Calculated properties

InGaZnO4 in P2/m, Sn on Ga's site next to interstitial O, Ga and Zn ordered in rows, charge 0, spin 1/2, about C1 symmetry, nucleus: O with 2 Zn at 1.98 Å, 1 O at 2.14 Å, 1 Ga at 2.21 Å and 1 Sn at 2.21 Å, part of the defect, 2.14 Å from the atom with the most spin by PBEsol on HSE06 geometries (remark: this charge is never the stable one) → isotropic ¹⁷O hyperfine coupling a -51.4 MHz, axial ¹⁷O hyperfine coupling b (A∥ = a + 2b) -56.5 MHz, quadrupole coupling eQVzz/h of ¹⁷O -4.83 MHz, net spin on the atom (in its Voronoi cell) 0.360 electrons
clean Si(001)-2×1, strained by +3.0% in its plane, with its top layer of Sb, reaction 2 Sb (top layer) → Sb2(g) + a dimer vacancy (desorption of a group V dimer) at the two atoms of one dimer (bare Sb and bare Sb), lateral cell area of 2.51 nm² by rev-vdW-DF2//r²SCAN+rVV10 (remark: not checked against measurements; for the first to leave a perfect terrace) → reaction energy (to the separated products) 5.27 eV
Ru(0001)-(2×2) with 0.25 ML of O in hcp sites, Si atom (in C3H9Si; bonded to 3 C, and to O of the surface) of reacted SiMe3Cl (split into C3H9Si (on O) and Cl (on Ru)), adsorbate coverage of 0.99 per nm² by r²SCAN+rVV10 (remark: other products may be lower) → bond length Si-C 1.86 Å, bond length Si-O (to the surface) 1.69 Å, height above the adsorbate-free surface's top heavy atom 2.0 Å
pristine (100) surface of TiN, RuO4 adsorbed on a full inhibitor layer of butylphosphonic acid (bound by BuPO3H2 → PC4H10O3* + ½ H2; 5.6 per nm²), less one molecule per cell,, slab cell with a surface area of 1.78 nm² by optB88-vdW//r²SCAN+rVV10 (remark: not checked against measurements; its electronic state is in doubt; the adsorbed precursor is ionized, so this holds only at about one per cell) → molecular adsorption energy (negative if bound) -1.36 eV
amorphous In-Ga-Zn oxide (In:Ga:Zn = 1:1:2), Zn atom (bonded to 4 O at 1.93 to 2.05 Å) (the higher in coupling of 2 such), defect-free, quenched sample 5 by r²SCAN with semicore states (remark: such values missed their lab check; a learned potential made the glass) → quadrupole coupling C_Q of ⁶⁷Zn 28.4 MHz
fcc Ir, titanium on a lattice site by GGA-PBEsol (remark: this method missed its lab check) → isotropic principal value of the elastic dipole (positive if it expands the crystal) 0.6 eV
orthorhombic TiSi in Pnma, exactly stoichiometric by RPBE + transition-state theory with r²SCAN vibrations (remark: the same calculation in r2SCAN missed its lab check on diffusion in compounds; leaves out a mechanism that could be faster; a lower path may exist) → Arrhenius activation energy at 300 °C of the net-transport (not tracer) diffusivity of Ti (along a) 5.20 eV, log10 of the net-transport (not tracer) diffusivity of Ti in cm²/s at 100 °C (along a) -68.9, log10 of the net-transport (not tracer) diffusivity of Ti in cm²/s at 300 °C (along a) -44.3, log10 of the net-transport (not tracer) diffusivity of Ti in cm²/s at 400 °C (along a) -37.5
gas-phase dissociative electron attachment e⁻ + SiHMe(OEt)2 → SiHMe(OEt)⁻ + OEt by CCSD(T)//ωB97X-D3(BJ) (remark: not checked against measurements; a structure keeps a stray imaginary mode) → thermochemical threshold energy at 0 K 4.09 eV
a-In–Ga–Zn–O with cation ratio In:Ga:Zn = 4:1:1, O atom (bonded to 2 In and 1 Ga; to 2 In and 2 Ga without the defect; 3.24 Å from the defect) at an O vacancy (charge 0; the missing O was bonded to 2 In and 1 Ga; nearest metals In at 1.6 Å, In at 1.8 Å, Ga at 2.8 Å, In at 3.2 Å and In at 3.9 Å) by r²SCAN (remark: such values missed their lab check; a learned potential made the glass; includes a lasting rearrangement of the glass) → quadrupole coupling C_Q of ¹⁷O 4.73 MHz, field-gradient asymmetry η 0.21
cubic LiAl in Fd-3m, lithium interstitial by PBEsol + transition-state theory with r²SCAN vibrations (remark: the same calculation in r2SCAN missed its lab check on diffusion in compounds; the barrier is too low for transition-state theory) → log10 of the defect's own diffusion coefficient in cm²/s at 300 °C -3.8
(11-20) facet of α-AlF3, reaction Al* + 3 F* + HCl(g) → Al vacancy + AlF2Cl(g) + HF(g) at a top Al atom (originally bonded to 5 F), A = 1.39 nm² per surface cell by rev-vdW-DF2//r²SCAN+rVV10 (remark: r2SCAN+rVV10 missed its lab check on which materials etch) → overall reaction energy per atom removed 3.76 eV
reaction Ru(tmm)(CO)3(g) + 6 Al(CH3)3(g) → RuAl6(s) + CH3CCH(g) + 1/2 C2H2(g) + 3 CO(g) + 1/2 H2(g) + 18 CH3(g), tmm: trimethylenemethane by RPBE//rev-vdW-DF2 (remark: this method missed its lab check, putting depositions too far uphill) → electronic reaction energy 32.43 eV, reaction free energy with each gas at 1 bar (200 °C) 20.23 eV, reaction free energy with each gas at 1 bar (300 °C) 18.07 eV, reaction free energy with each gas at 1 bar (400 °C) 15.94 eV
interstitial H in amorphous In-Zn oxide (In:Zn = 1:3), mean over sites by DD-PBE0 (remark: a learned potential made the glass; not checked against measurements; in r2SCAN it would probably ionise first at some sites; a larger cell would probably lower r2SCAN's barrier at some sites) → lowest single-hop barrier (charge -1, H moves among the metals) 0.69 eV
gaseous GaH2(NMe2) by PBE0-D3(BJ) → dipole moment 0.69 D, HOMO energy -6.34 eV, calculated HOMO-LUMO gap 5.43 eV, zero-point energy 251.4 kJ/mol, standard entropy at 298 K 323 J/(mol K), harmonic wavenumber of the strongest infrared band 2010 cm-1
a-SiC:H (42 at.% H, Si40C44H60), one HCl molecule, at the migration bottleneck of one glass model, centred 1.48 Å from the nearest atom before gas insertion, tightest contact 0.96 Å from guest H to host H by transition-state theory on r²SCAN+rVV10 (remark: not checked against measurements; the glass is a bond-switching model; for the intact gas, which may also react with the glass; the gas reacts beyond the saddle; uncertain by an order of magnitude or more; a real film may be far more permeable) → log10 of the permeability in mol/(m s Pa) (that cell's, dilute gas, 25 °C) -57.0, log10 of the permeability in mol/(m s Pa) (that cell's, dilute gas, 200 °C) -41.8, log10 of the permeability in mol/(m s Pa) (that cell's, dilute gas, 400 °C) -34.1
amorphous Ga-Zn oxide (Ga:Zn = 2:1), O atom (bonded to 1 Ga and 2 Zn; 3.00 Å from the defect) at an O vacancy holding two H (charge +2; as one H on metal and a hydroxyl; the missing O was bonded to 3 Ga; nearest metals Ga at 1.6 Å, Ga at 2.0 Å, Ga at 2.3 Å, Zn at 3.1 Å and Ga at 3.2 Å) by HSE06 on r²SCAN geometries (remark: such values missed their lab check; a learned potential made the glass) → quadrupole coupling C_Q of ¹⁷O 5.81 MHz
tetragonal CuAl2 in I4/mcm, free-standing 1.91 nm diameter [001] nanowire, periodic Al64Cu32 cell of 96 atoms, current parallel to the wire, at 300 K by PBEsol on rescaled r²SCAN geometries (remark: not checked against measurements; the k-mesh may miscount a channel) → ballistic conductance 25.1 G₀, ballistic conductance per cross-sectional area 0.673 ×10¹⁵ S/m², ratio to the bulk's ballistic conductance per area 0.589, ratio to the bulk's conductivity (at the same constant relaxation time) 0.361
freestanding Hf0.5Zr0.5O2 membrane with (111) faces and 8 cation layers, derived from the polar oIII polymorph (Pca2_1), polarization along c, alternating Hf and Zr planes, 4 O per 45 Å² cell on each surface replaced by 2 F each by r²SCAN+rVV10 (remark: not checked against measurements) → polar displacement in the film's middle as a share of the bulk's (along the bulk's direction) 74 %, polar displacement of the cations relative to the anions in the film's middle (in-plane magnitude) 0.218 Å, polar displacement of the cations relative to the anions in the film's middle (toward the positive face) 0.059 Å
electron-attachment-induced cleavage of vapor-phase GeCl3(OSiH3) into neutral GeCl2(OSiH3) and the atomic chlorine anion by PBE0-D3(BJ)//ωB97X-D3(BJ) (remark: not checked against measurements) → thermochemical threshold energy at 0 K 0.30 eV
initially bare amorphous HfO2, after adsorbing 0.8 HBr per nm², 1.20 nm² cell by r²SCAN+rVV10 (remark: one patch of a glass that a learned potential made) → number of broken back bonds in the cell 0.0
gas-phase dissociative ionization e⁻ + Hf(NMe2)2 → Hf(NMe2) + NMe2⁺ + 2 e⁻ by B2GP-PLYP-D3(BJ)//ωB97X-D3(BJ) (remark: not checked against measurements; a ground state's spin is unsure; the ion is taken intact, though it has a lower isomer) → thermochemical threshold energy at 0 K 12.83 eV
otherwise H-covered Si(001)-2×1, reaction Si3H8(g) → Si2H5* + SiH3* (dissociative adsorption) at neighbouring atoms of two dimers in one row (bare Si and bare Si), 2.36 nm² cell by transition-state theory on rev-vdW-DF2//r²SCAN+rVV10 (remark: r2SCAN+rVV10 missed its lab check on barriers) → log10 of the rate constant of crossing the barrier in s⁻¹ (from the adsorbed state, 800 °C) 11.4, log10 of the rate constant of crossing the barrier in s⁻¹ (from the adsorbed state, 1000 °C) 11.5
β-Si3N4(0001) with surface group densities of 6.0 nm⁻² for NH2 and 6.0 nm⁻² for NH, etch step (*N)2SiF2 + HF(g) + iPrOH(g) → (*N)SiF3 + *NH + CH3(CH(CH3)(OH))(g) (HF breaking the Si-N back bond, with iPrOH as the proton's relay; once the site has reacted with 1 HF; the site also has a dative bond to *NH2), 1.50 nm² slab model by r²SCAN+rVV10 → zero-point correction to the transition-state energy (relative to the separated reactants) 0.12 eV, zero-point correction to the reaction energy (from the separated reactants to the separated products) 0.14 eV
a-In–Ga–Zn–O with cation ratio In:Ga:Zn = 3:2:1, O vacancy (charge +1; the missing O was bonded to 3 In and 1 Ga; nearest metals In at 1.9 Å, In at 2.3 Å, In at 2.5 Å, Ga at 2.8 Å and In at 3.8 Å) by LAK on r²SCAN geometries (remark: not checked against measurements; a learned potential made the glass; it may ionize in a larger cell; this form is never the stable one in HSE06) → standard deviation of the whole ESR pattern from In, Ga and H hyperfine splittings 246.2 mT, standard deviation of the whole ESR pattern from In, Ga and H hyperfine splittings (without the nucleus that adds most) 61.5 mT, participation ratio of the spin (as a share of a cell of about 170 atoms) 0.062
product complex (PC) for the ligand exchange SiF4(g) + Zn(C2H5)2(g) → SiF3CH2CH3(g) + Zn(C2H5)F(g), S = 0 by r²SCAN-D4//ωB97X-D3(BJ) (remark: not checked against measurements) → enthalpy at 298 K relative to the separated reactants -21.7 kJ/mol
P42/nmc ZrO2 containing 6.25 cation% Al, 6.25 cation% Y and compensating vacancies on 3.12% of O sites, stress-free, Zr28Al2Y2O62 SQS supercell, one configuration by r²SCAN+rVV10 (remark: this method missed its lab check) → mean static permittivity (at fixed strain) 32.5, lowest principal static permittivity (at fixed strain) 26.0, middle principal static permittivity (at fixed strain) 33.1, highest principal static permittivity (at fixed strain) 38.3
hydroxylated (0001) surface of α-Al2O3 at a bridging OH coverage of 15.3 nm⁻², band of the bend of OH bonded to two Al (the 2nd highest in wavenumber of 3 such; one mode per cell) at the reacting site before the step O-H* + Hf(MeCp)2Me(OMe) → O-Hf(MeCp)2(OMe)* + CH4, A_cell = 1.4 nm² by GGA-PBEsol (remark: not checked against measurements; less sure, as it couples to atoms that were held) → infrared intensity (per cell, field normal to the surface) 0.1 km/mol
cubic MgO in Fm-3m, sheared along [110] on (001), cell otherwise free to relax by r²SCAN → volume change (at 1.4% shear strain) 0.0 %, volume change (at 3.5% shear strain) 0.0 %, volume change (at 7% shear strain) 0.0 %, volume change (at 10.5% shear strain) 0.1 %, volume change (at 14% shear strain) 0.3 %, volume change (at 17.5% shear strain) 0.6 %
monoclinic CuAl in C2/m, (001) surface plane, outer planes as cut: Cu/Cu/Al/AlCu at depths of 0.0/0.1/1.3/1.4 Å, axes: 12.1 × 4.1 × 6.9 Å by RPBE//rev-vdW-DF2 (remark: not checked against measurements) → work function 4.54 eV
the reaction SiBr3N(CH3)2* → N(CH3)2* + SiBr3* on Si-terminated tetragonal MoSi2(112) by harmonic transition-state theory on rev-vdW-DF2 (remark: this method missed its lab check on barriers; only an estimate, as no saddle converged) → log10 of the forward rate constant in s⁻¹ (200 °C) 4.8, log10 of the forward rate constant in s⁻¹ (300 °C) 6.4, log10 of the forward rate constant in s⁻¹ (400 °C) 7.5, log10 of the backward rate constant in s⁻¹ (300 °C, per site at unit coverages) -4.0, log10 of the reaction probability per collision from the gas (300 °C) -4.1
the reaction MoCl4* + B* → MoCl3* + BCl* on Mo(110) precovered with 23.2 B per nm², 1.12 nm² cell by harmonic transition-state theory on optB88-vdW//rev-vdW-DF2 (remark: the same calculation in rev-vdW-DF2 missed its lab check on clean surfaces' barriers; an adsorbed state may be short-lived; the barrier may be too high, as the path starts above the reactants' lowest state; may be too fast, as any rise to the separated fragments isn't counted) → log10 of the forward rate constant in s⁻¹ (200 °C, per site at unit coverages) 3.7, log10 of the forward rate constant in s⁻¹ (300 °C, per site at unit coverages) 5.4, log10 of the forward rate constant in s⁻¹ (400 °C, per site at unit coverages) 6.6
(2×1) phase of H-covered Ge(001), band of the symmetric Ge-H stretch of GeH2 bonded to two Ge (2 modes per cell) at the reacting site before the step H* + H* → H2(g) (with both atoms from the first of two neighbouring top atoms that aren't dimerised (GeH-H and GeH-H); each site atom also has an outer H), A_cell = 2.6 nm² by r²SCAN+rVV10 → harmonic wavenumber (intensity-weighted mean) 2068 cm-1, anharmonic wavenumber (Morse estimate) 1989 cm-1, harmonic wavenumber with D in place of H 1470 cm-1